Q: What does r²SCAN on r²SCAN+rVV10 geometries give for a C atom (bonded to H, 2 C and Co; one of 5 alike) of intact adsorbed CoCp(CO)2 on pristine tungsten (110) substrate (areal coverage of 0.88 per square nanometer) (remark: at best metastable, as a reacted form is lower)?
A: The ground-state Bader charge of C is -0.14 e, the Bader charge on C in the core-hole state, including the charge of the hole is -1.25 e, the increase in the adsorbate's Bader electron population with the core hole (an overestimate of the charge transfer) is 0.76 and the initial-state C 1s CLS range over like atoms (max − min) is 0.20 eV.

Task: estimate the harmonic transition-state theory on optB88-vdW//rev-vdW-DF2 result for the reaction MoBr4* → MoBr3* + Br* on Si-terminated tetragonal MoSi2(112) precovered with 4.0 N(CH3)2 per nm² (1.24 nm² cell) (remark: the same calculation in rev-vdW-DF2 missed its lab check on clean surfaces' barriers; an adsorbed state may be short-lived; the surface itself rearranges; the layer rearranges into a higher form than its reference, and a lower one may exist; the path may rise further; only an estimate, as no saddle converged; may be too fast, as any rise to the separated fragments isn't counted).
Answer: log10(kf/s⁻¹) at 200 °C -3.3, log10(kf/s⁻¹) at 300 °C -1.0 and log10(kf/s⁻¹) at 400 °C 0.5

Task: estimate the r²SCAN with semicore states result for an O atom (bonded to 2 Ga and 2 Zn at 1.84 to 2.11 Å) in a-GaZnO (Ga:Zn = 5:1) (defect-free, melt-quenched sample 8) (remark: such values missed their lab check; a learned potential made the glass).
Answer: ¹⁷O QCC (C_Q) 2.50 MHz

Q: What does r²SCAN+rVV10 give for the etch step ClF3(g) → ClF (on 1 N) + 2 F (each on 1 Ga) (ClF3 breaking its Cl-F bond) on clean GaN(10-10) surface (0.99 nm² surface cell) (remark: the path was followed in a higher electronic state)?
A: The dipole change Δμ per cell along the outward surface normal (adsorbed-product state minus starting surface) is -0.87 e Å.

Q: What does optB88-vdW//rev-vdW-DF2 give for the reaction [Cu(Me-amd)]2(g) → 2 Cu(s) + 7/2 C(s) + 2 N2(g) + 9/2 CH4(g) (Me-amd: N,N'-dimethylacetamidinate) (remark: this method missed its lab check, putting depositions too far uphill)?
A: The electronic reaction energy ΔEr is -3.77 eV, the reaction free energy at 200 °C with each gas at 1 bar is -7.77 eV, the reaction free energy at 300 °C with each gas at 1 bar is -8.50 eV and the reaction free energy at 400 °C with each gas at 1 bar is -9.22 eV.

Task: estimate the r²SCAN+rVV10 result for ZrO2, tetragonal, S.G. P42/nmc, C on 1.56% of anion sites, compensating O vacancies on 1.56% of O sites (Zr32CO62 cell at its equilibrium lattice parameters) (remark: not checked against measurements).
Answer: bulk modulus K (VRH) 196 GPa and shear modulus (Voigt–Reuss–Hill average) 71 GPa

Task: estimate the r²SCAN+rVV10//rev-vdW-DF2 result for SiH3CH3* on TiSi2(131) (C54 phase, Si/Ti termination, cell with a < b < c) (remark: the same calculation in rev-vdW-DF2 missed its lab check on binding energies).
Answer: harmonic free energy of adsorption at 10 Pa and 200 °C -0.05 eV, harmonic free energy of adsorption at 10 Pa and 300 °C 0.19 eV and harmonic free energy of adsorption at 10 Pa and 400 °C 0.44 eV

Task: estimate the r²SCAN + T-matrix result for Fe on Zn's site in ZnInGaO4 [R3m] (ordered model, charge +2, 4 unpaired electrons) (remark: not checked against measurements; the defect's scattering is probably a little low; a charged defect's resonance can depend on the cell's size; leaves out scattering by the defect's spin or reorientation; the real, disordered material conducts heat much less well).
Answer: lowest resonant phonon-scattering frequency, sharp or broad, from the scattering phase shifts 2.2 THz

Q: What does DD-r²SCAN give for the point defect Al_Ge in rutile GeO2 (total magnetization (μB): 1 for q = 0, 0 for q = -1)?
A: The (0/-) acceptor level above the valence band is 0.92 eV and the (0/-) acceptor level below the conduction band is 4.08 eV.

Task: estimate the r²SCAN+rVV10 result for the band of the O-H stretch of OH bonded to Si (one mode per cell) at the reacting site before the step Zn-O-H* + HfCl4 → Zn-O-HfCl3* + HCl (earlier: ZnMe2 binds at O-H and loses Me as CH4, then H2O replaces the grafted group's Me with OH, releasing CH4) on Q³ α-cristobalite SiO2(101) surface (4.9 SiOH nm⁻²) (cell area 1.6 nm²).
Answer: d_avg of the bonds involved in the stretching mode 0.964 Å and axial component of the bond's Cartesian interatomic force constant 49.1 eV/Å²

Q: What does ωB97M-V//ωB97X-D3(BJ) give for the gas-phase protolysis Pt(MeCp)(CH3)2F + HF → Pt(MeCp)(CH3)F2 + CH4 (remark: this method missed its lab check on transition metals' reaction enthalpies)?
A: The H(products) − H(reactants) at 298 K is 23.5 kJ/mol, the Gibbs free energy of the products relative to the reactants at 100 °C and 1 bar is 24.0 kJ/mol, the Gibbs free energy of the products relative to the reactants at 200 °C and 1 bar is 24.4 kJ/mol, the Gibbs free energy of the products relative to the reactants at 300 °C and 1 bar is 25.1 kJ/mol and the Gibbs free energy of the products relative to the reactants at 400 °C and 1 bar is 25.9 kJ/mol.

Task: estimate the RPBE on rescaled PBEsol geometries result for the {100}-microfaceted close-packed step (A step) on the (111) surface of cobalt silicide CoSi2 (fluorite structure, unreconstructed, single-layer step) (remark: the same calculation in r2SCAN+rVV10 missed its lab check).
Answer: step energy per unit length relative to that of the close-packed B step (triangular microfacet), as a ratio 1.57 and step formation energy β per unit length extrapolated to infinite terrace width from 5.4–15.2 Å wide terraces 210.4 meV/Å

Task: estimate the r2SCAN result for NiSi2 [Fm-3m] (fluorite-type structure, in shear on (001) along [110], other stresses relaxed) (remark: past the first instability in r2SCAN).
Answer: lowest phonon frequency at 31.5% shear strain (small-supercell wavevectors, translational modes excluded, negative if imaginary) 0.44 THz, lowest phonon frequency at 35% shear strain (small-supercell wavevectors, translational modes excluded, negative if imaginary) -1.61 THz and lowest phonon frequency at 38.5% shear strain (small-supercell wavevectors, translational modes excluded, negative if imaginary) -2.82 THz

Q: What does a mean-field microkinetic model on optB88-vdW//rev-vdW-DF2 (worse than guessing on published processes) give for thermal ALD of Cu on Cu(111) from Cu(hfac)(cod), then Si2H6 (doses: 10 Pa for 2 s then 100 Pa for 10 s, with 5 s purges, cod: 1,5-cyclooctadiene, hfac: hexafluoroacetylacetonate) (remark: this model missed its lab check; the precursor already loosens a ligand as it lands; the model has no sink for the precursor's carbon, so any that stays limits growth; no growth of Cu, with solid C favoured; that may be false, as this functional puts deposition too far uphill)?
A: The net Cu atom uptake per ALD cycle at 300 °C is 0.00 atoms/nm² and the net Cu atom uptake per ALD cycle at 400 °C is 0.00 atoms/nm².

Task: estimate the TASK result for a vacant N site near the interface of SiO2 on both polar faces of GaN (depth 0.7 Å in GaN, interface 2 = N-polar (000-1) GaN meeting SiO2, 3 Ga + 1 Si nearest neighbours) (remark: one site in one model; shallow levels aren't counted; the defect moves or rebonds away from this site; includes a wider rearrangement of the stack).
Answer: stable charge state at the VBM of GaN 3 e and thermodynamically stable charge state at EF = E_CBM in GaN 1 e

Q: What does DD-PBE0 on HSE06 geometries give for the (Hf_Si–Al_Si) defect complex in beta-Si3N4 (charge 0, spin 1/2, about Cs symmetry, nucleus: Al with 4 N at 1.79 to 1.86 Å, part of the defect, 1.86 Å from the atom with the most spin) (remark: the isotropic part lacks core polarization)?
A: The ²⁷Al isotropic hyperfine coupling constant is -20.4 MHz and the ²⁷Al anisotropic hyperfine constant b (A∥ = a + 2b) is 0.62 MHz.

Q: What does rev-vdW-DF2//r²SCAN+rVV10 give for the ligand transfer F* + AlCl(CH3)2 → CH3* + AlFCl(CH3), which hands CH3 to a top Sr atom (originally bonded to 7 F) on SrF2(111) (1.29 nm² surface cell) (remark: not checked against measurements)?
A: The adsorption energy E_ads prior to reaction, with negative values for exothermic adsorption is -1.69 eV, the energy of reaction between the separated reactants and the separated products is 1.22 eV, the reaction energy with products still adsorbed, relative to the separated reactants is -0.63 eV and the E_des(product) is 1.85 eV.

Q: What does DD-r²SCAN give for the (Si_Zr–N_O) defect complex in monoclinic ZrO2 (minimum-energy configuration at every charge state) (remark: the supercell may bias an open shell's anisotropy; not checked against measurements)?
A: The lowest principal value of the force dipole tensor at defect charge q = +2, Fermi level at the top of the valence band (positive when it dilates the crystal) is -10.3 eV, the elastic dipole tensor, middle principal component, q = +2, EF at VBM, positive if the defect expands the lattice is 1.8 eV and the elastic dipole tensor, max. principal value (q = +2, EF at VBM, > 0 for expansion) is 14.0 eV.

Q: What does PBEsol give for substitutional B on an Si site at the coincidence interface between tetragonal WSi2(110) and Si-terminated cubic 3C-SiC(111) (Γ = 1/0.71 atoms/nm², 4:9 interface supercell, twisted by 0.2°, SiC lattice strained -1.7% and -2.5%) (remark: the same calculation in r2SCAN missed its lab check; an idealized interface, with no sites tried inside the SiC; includes a transfer of charge that parted faces wouldn't have)?
A: The Rice-Wang embrittlement energy per solute atom, signed negative for embrittlers and positive for cohesion enhancers, solute ending up on the SiC fracture surface is -1.04 eV.

Q: What does rev-vdW-DF2 give for the band of the O-H stretch of weakly hydrogen-bonded OH bonded to Al (3 modes per cell) at the reacting site before the step O-H* + Hf(NMe2)4 → O-Hf(NMe2)3* + HNMe2 on AlN(10-10) fully covered with Al–OH and N–H groups (one adsorbate per top-layer Al or N) (cell area 0.9 nm²)?
A: The harmonic vibrational frequency (intensity-weighted average) is 3617 cm⁻¹.

Q: What does HSE06 on r²SCAN geometries give for a Ga atom (bonded to 4 O and 1 H; to 4 O without the defect; 1.76 Å from the defect) at interstitial H (charge -1; as H on metal; nearest metals Zn at 1.7 Å, Ga at 1.8 Å, Zn at 2.6 Å, Ga at 2.7 Å and Zn at 2.7 Å) in a-GaZnO (Ga:Zn = 1:1) (remark: such values missed their lab check; a learned potential made the glass; usually not the lowest form at this charge)?
A: The nuclear quadrupole coupling constant C_Q of ⁷¹Ga is -20.2 MHz.

Task: estimate the PBEsol on r²SCAN geometries result for Ge dissolved in zirconium nitride ZrN [Fm-3m, #225] (Δμi ≤ 0 and vacancy E_f ≥ 0 as the only bounds on the rich limits, no limits from other compounds) (remark: the same calculation in r2SCAN missed its lab check).
Answer: equilibrium activation energy Q for diffusion via N vacancies in the Zr-rich limit, measured from its lowest-energy site 3.32 eV and equilibrium Ea for N-vacancy-assisted diffusion from the ground-state site, N-rich 9.99 eV

Q: What does rev-vdW-DF2 give for an ordered monolayer of the amine C6H7N (R-NH2 → RNH2*, R = phenyl) on bare Ga2O3(010) in its β phase (areal density 1.46 nm⁻², 1-molecule supercell) (remark: this kind of calculation missed its lab check; such tilts were far too large)?
A: The θ_tilt of the chains (vs surface normal) is 55 degrees.

Q: What does r2SCAN give for an O atom (bonded to 2 In and 1 Zn; 2.70 Å from the defect) at two interstitial H from a split H2 (charge 0; as one H on metal and a hydroxyl; the metals nearest to either H are In at 1.8 Å, Zn at 2.3 Å, Zn at 2.4 Å, In at 2.8 Å and In at 2.8 Å) in a-InZnO (In:Zn = 5:1) (remark: such values missed their lab check; a learned potential made the glass)?
A: The ¹⁷O QCC (C_Q) is 5.51 MHz and the quadrupolar asymmetry parameter ηQ is 0.53.